With GGA-PBEsol, we obtain for a neutral Ge-on-Si antisite (site 2 of 3) in GeSi7 in R3 (32-atom cell) a density of states within about 0.4 eV of the Fermi level of 0.138 states/eV per atom.
Calculations on BAlSb₂ in R3m with GGA-PBE yield a density of states within about 0.4 eV of the Fermi level of 0.075 states/eV per atom.